DFT results

At the PBEsol level, PbHg2ZnTe2S2 (Pmm2) (remark: doubtful: the cell and its end members may not have kept one structure) shows an energy of mixing from PbHg2ZnTe4 and PbHg2ZnS4 in the Pmm2 structure of 61.46 meV/atom.
At the SCAN level, ZnHg2PbTeS3 (Pmm2) (remark: doubtful: it includes the strain energy of another functional's geometry) shows an energy of mixing from PbHg2ZnTe4 and PbHg2ZnS4 in the Pmm2 structure of -1.647 meV/atom.